DFT results

LuAuSi (P-6m2), In substituting for Si, 1 in 8 / hybrid DFT (HSE06) / near-Fermi-level density of states (DOS, window half-width ≈ 0.4 eV): 0.140 states/eV per atom
NpCu$_{2}$Ge$_{2}$ (I4/mmm) / GAM / near-Fermi-level density of states (DOS, window half-width ≈ 0.4 eV): 1.198 states/eV per atom / spin polarization P close to the Fermi level: 77.70 % / largest local magnetic moment (spin contribution): 3.889 μB; vs expt.: ordered moment = 1.2 μB (ThCr2Si2 type, for Np)
Pt4Cu3 (R3), Pd substituting for Pt (site 1 of 2), 1 in 16 / WC / near-Fermi-level density of states (DOS, window half-width ≈ 0.4 eV): 0.816 states/eV per atom
Ti3Te2Se2 (Pm) / DFT (LDA) / near-Fermi-level density of states (DOS, window half-width ≈ 0.4 eV): 0.688 states/eV per atom
NbW$_{3}$S$_{6}$Se$_{2}$ (P$\bar{6}$m2), neutral tungsten self-interstitial, 36-atom supercell / rev-vdW-DF2 / near-Fermi-level density of states (DOS, window half-width ≈ 0.4 eV): 0.218 states/eV per atom
ordered WGe$_{0.25}$Si$_{1.75}$ (P4mm), arsenic substitutional on silicon (site 4 of 5), 1 out of 28 / DFT-PBEsol / near-Fermi-level density of states (DOS, window half-width ≈ 0.4 eV): 0.163 states/eV per atom
Y$_{3}$AgAl$_{3}$Ge$_{2}$ (P31m), neutral vacancy on the germanium sublattice, 27-atom supercell / DFT-PBEsol / near-Fermi-level density of states (DOS, window half-width ≈ 0.4 eV): 0.449 states/eV per atom
Ru$_{5}$Ni (R32) / DFT (LDA) / near-Fermi-level density of states (DOS, window half-width ≈ 0.4 eV): 0.993 states/eV per atom